Simulation summary

Task: estimate the HSE06+TS result for tetragonal Zr3CsTe2 (space group No. 129) (scheme: MBD-FI, parts: layers) (remark: unreliable with an alkali metal).
Answer: exfoliation energy from HSE06 with the Tkatchenko–Scheffler correction 36.4 meV/Å²

Q: What does DFT-r2SCAN give for Fe16Co32Si15 (space group Im-3m)?
A: The net magnetization is 1.46 Bohr magnetons per atom.

Q: What does PBEsol, Reuss's bound at 300 K give for monoclinic Ti6O11 (space group No. 12)?
A: The Reuss lower bound on the bulk modulus at T = 300 K from GGA-PBEsol is 164.1 GPa.

Task: estimate the DFT-r2SCAN result for the (100) facet of orthorhombic InKO2 (space group No. 33).
Answer: γ_surf 0.72 J m⁻²

Q: What does DFT-r2SCAN give for tetragonal ZrSc4N5 (space group No. 139)?
A: The volume per atom is 11.5 Å3/atom.

Q: What does DFT-HSE06 give for orthorhombic SnTi2Sr4O10 (space group No. 64)?
A: The formation energy per atom is -2.93 eV/atom.

Q: What does DFT-HSE06 give for monoclinic ZnMg2P3H3 (space group No. 5)?
A: The theoretical Eg is 2.35 eV.

Task: estimate the DFT-r2SCAN result for orthorhombic Au5Ag2CuPt4 (space group No. 38).
Answer: formation energy per atom 0.01 eV/atom

Task: estimate the DFT-r2SCAN result for tetragonal ordered Mg0.5Zn0.5O (space group No. 141).
Answer: mass per unit volume 5.31 g/cc, energy above the convex hull of competing phases 46 meV per atom and atomization energy per atom 4.47 eV/atom

Task: estimate the DFT-r2SCAN result for Mn3Nb8O16 (space group Pmna).
Answer: formation energy per atom -2.48 eV/atom

Task: estimate the DFT-HSE06 result for cubic FeLiO2 (space group No. 227).
Answer: volume per atom 9.1 Å3/atom

Q: What does DFT-r2SCAN give for the (100) facet of orthorhombic In6Cu6Sr (space group No. 71)?
A: The γ_surf is 0.86 J m⁻².